{"formula": "ordered Hf0.5Zr0.5Se5", "case": "freestanding sheet", "xc": "PBEsol", "remark": "doubtful", "workfunction [eV]": 5.0}
{"formula": "ordered ZrSe0.75S0.75Te0.5", "case": "freestanding sheet", "xc": "PBE", "remark": "doubtful", "workfunction [eV]": 5.3}
{"formula": "WTaS3Se", "case": "freestanding sheet, uniaxial ΔL/L_0 = +2% along the in-plane direction orthogonal to a shortest lattice vector", "xc": "PBE", "remark": "doubtful", "workfunction [eV]": 5.6}
{"formula": "FeI2 (iron iodide)", "case": "freestanding sheet, in-plane ε_xx = ε_yy = +1%", "xc": "HSE06", "remark": "not the ground state; doubtful: this k-mesh is coarse for a metal", "workfunction [eV]": 5.3}
{"formula": "TiSTe", "case": "freestanding sheet, +3% uniaxial strain along the shortest lattice vector", "xc": "PBE", "remark": "doubtful", "workfunction [eV]": 5.0}
{"formula": "TaS2", "case": "sheet", "xc": "LDA", "workfunction [eV]": 5.2}
{"formula": "ReSSe", "case": "sheet", "xc": "r2SCAN", "remark": "doubtful", "workfunction [eV]": 4.1}
{"formula": "TiSeTe", "case": "freestanding sheet", "xc": "PBEsol", "remark": "doubtful", "workfunction [eV]": 5.1}
{"formula": "SnSe2 (tin selenide)", "case": "freestanding sheet, lattice fixed to that of WSe2", "xc": "PBE", "workfunction [eV]": 4.2}
{"formula": "CuC2N2S2", "case": "freestanding sheet", "xc": "LDA", "workfunction [eV]": 5.7}
{"formula": "Bi2TeI2", "case": "sheet", "xc": "r2SCAN", "workfunction [eV]": 4.6}
{"formula": "TaSe2 (tantalum selenide)", "case": "freestanding sheet, lattice fixed to that of VSe2", "xc": "PBEsol", "workfunction [eV]": 4.9}
{"formula": "ZrTiSnTe6 (zirconium titanium tin telluride)", "case": "freestanding sheet", "xc": "r²SCAN+rVV10", "workfunction [eV]": 5.2}
{"formula": "HfSnS2Se2", "case": "sheet, +3% uniaxial strain in its plane, at right angles to a shortest lattice vector, other dimensions held", "xc": "PBEsol", "workfunction [eV]": 5.9}
{"formula": "LuTe3 (lutetium telluride)", "case": "freestanding sheet", "xc": "r2SCAN", "remark": "doubtful", "workfunction [eV]": 5.4}
{"formula": "WNbSO3", "case": "freestanding sheet", "xc": "PBEsol", "workfunction [eV]": 6.5}
{"formula": "CeTe3 (cerium telluride)", "case": "freestanding sheet", "xc": "LDA", "workfunction [eV]": 4.8}
{"formula": "NbMoSe4 (niobium molybdenum selenide)", "case": "freestanding sheet, in-plane ε_xx = ε_yy = -1.6%", "xc": "PBEsol", "workfunction [eV]": 5.5}
{"formula": "VPBr", "case": "freestanding sheet", "xc": "LDA", "remark": "doubtful", "workfunction [eV]": 4.3}
{"formula": "ordered W0.5Mo0.5S2", "case": "freestanding sheet, uniaxial ΔL/L_0 = +1% along the in-plane direction orthogonal to a shortest lattice vector", "xc": "PBEsol", "workfunction [eV]": 5.7}
{"formula": "Au2Se2Te", "case": "freestanding sheet", "xc": "PBEsol", "remark": "doubtful", "workfunction [eV]": 4.8}
{"formula": "ZrSnTe4 (zirconium tin telluride)", "case": "freestanding sheet, +1.6% uniaxial strain along the shortest lattice vector", "xc": "PBE", "workfunction [eV]": 5.2}
{"formula": "ordered MoTaSe1.5Te2.5", "case": "freestanding sheet", "xc": "PBE", "remark": "doubtful", "workfunction [eV]": 4.7}
{"formula": "SnMoS2Se2", "case": "freestanding sheet", "xc": "rev-vdW-DF2", "workfunction [eV]": 5.5}
{"formula": "GeIn2Te4", "case": "freestanding sheet, in-plane ε_xx = ε_yy = -1.5%", "xc": "LDA", "workfunction [eV]": 5.3}
{"formula": "ordered TiTe1.5S0.5", "case": "freestanding sheet, in-plane ε_xx = ε_yy = +1.5%", "xc": "WC", "workfunction [eV]": 5.1}
{"formula": "SnTiSSe3", "case": "freestanding sheet, +2% uniaxial strain along the shortest lattice vector", "xc": "PBEsol", "workfunction [eV]": 5.8}
{"formula": "SnTiPTe2", "case": "freestanding sheet", "xc": "PBE", "workfunction [eV]": 4.8}
{"formula": "PbTiTe3 (lead titanium telluride)", "case": "freestanding sheet", "xc": "PBE", "workfunction [eV]": 4.9}
{"formula": "Nb2InScS4Se4", "case": "freestanding sheet", "xc": "PBE", "remark": "doubtful", "workfunction [eV]": 5.5}
{"formula": "CoPtBr4 (cobalt platinum bromide)", "case": "freestanding sheet", "xc": "optB86b-vdW", "workfunction [eV]": 5.1}
{"formula": "ordered TiS0.25Se1.75", "case": "freestanding sheet", "xc": "r2SCAN", "workfunction [eV]": 5.4}